Task: estimate the LAK on r²SCAN geometries result for InGaZnO4 (R3m) with Ge on 25% of the Zn sites (3.1×10²¹ cm⁻³) (crystal with Ga and Zn in separate layers, periodic array of neutral dopants, at the undoped r2SCAN lattice, no spin-orbit coupling) (remark: the same calculation in HSE06 missed its lab check).
Answer: optical band gap widening of the undoped host with the same number of electrons in the rigid-band model 2.670 eV, optical effective mass m*_opt from rigidly filling the undoped host's conduction band with as many electrons 0.780 mₑ and unscreened plasmon energy of the undoped host at matched electron density in the rigid-band approximation (RBA) 3.29 eV